C12H12BIN2O3 (#2) / r2SCAN+rVV10 / energy above hull: 232 meV/atom / cohesive energy: 5.03 eV/atom / density: 1.93 g/cm³ / formation energy with spin-orbit coupling: -0.307 eV/atom
CeHBr2 (#160) / DFT-HSE06 / calculated band gap: 4.17 eV
Mg5Pd3Zn (#193) / DFT-r2SCAN / resistivity times mean free path along worst axis: 12.7 ×10⁻¹⁶ Ω m²
Au4Ge2Bi3 (P-1) / DFT-r2SCAN / field gradient Vzz (Ge): -3.66 ×10²¹ V/m² / field gradient's asymmetry (Ge): 0.53 / quadrupole coupling size (Ge): 17.4 MHz / highest NQR line (Ge): 2.83 MHz
Mg8Pd2Au (#71) / DFT-r2SCAN / interband ε2 (0.5 eV): 113 / interband ε2 (0.75 eV): 80 / interband ε2 (1 eV): 38 / interband ε2 (1.25 eV): 22 / interband ε2 (1.5 eV): 13 / interband ε2 (2 eV): 8.7
CoIr2Ga3 (#123) / DFT-r2SCAN / formation energy: -0.36 eV/atom
Y5Sn4 (#193) / DFT-r2SCAN / states at the Fermi level per eV per atom of its element (Y 4d): 0.68 / states at the Fermi level per eV per atom of its element (Sn 5s): 0.012 / states at the Fermi level per eV per atom of its element (Sn 5p): 0.32
NdBi(PO4)2 (#119) / r2SCAN shifted to the HSE06 gap (remark: 4f levels left out) / onset of direct absorption at 1 per μm: 6.17 eV / calculated onset above band gap: 0.00 eV / onset of direct absorption at 10 per μm: 6.23 eV / direct absorption at 589 nm: 0.00 per μm / efficiency of an ideal solar cell 0.5 μm thick by direct absorption: 0.0 %
HfW3Fe8 (#156) / DFT-r2SCAN / mean Bader charge (Hf): 1.52 e / mean Bader charge (W): 0.08 e / mean Bader charge (Fe): -0.22 e
Cr2RuIr9 (P4/mmm) / DFT-r2SCAN / mean Bader charge (Cr): 1.14 e / mean Bader charge (Ru): 0.40 e / mean Bader charge (Ir): -0.30 e
Mg2Pt8Sb (#123) / DFT-r2SCAN / mean Bader charge (Mg): 1.66 e / mean Bader charge (Pt): -0.53 e / mean Bader charge (Sb): 0.90 e
Fe5Co2 (I4/mmm) / DFT-r2SCAN / absorption of a small sphere in water (400 to 700 nm): 15 μm²/μm³ / absorption of a small sphere in water (700 to 1350 nm): 5.4 μm²/μm³
InRhPuO6 (#163) / r2SCAN shifted to the HSE06 gap / refractive index at 589 nm (across c): 3.32 / refractive index at 589 nm (along c): 2.53
Ti3Ta2MoB4 (#38) / DFT-r2SCAN / shear modulus: 178 GPa / Young's modulus: 426 GPa / Poisson ratio: 0.20 / density: 9.08 g/cm³ / hydrostatic bulk modulus: 236 GPa / universal anisotropy index: 0.07
LiCe2N3 (#71) / DFT-r2SCAN / energy above hull: 13 meV/atom / cohesive energy: 5.36 eV/atom / density: 6.05 g/cm³
Mg2CrI6 (C2/m) / r2SCAN+U+rVV10 / hole mass (along a): 0.94 m_e / hole mass (along b): 4.3 m_e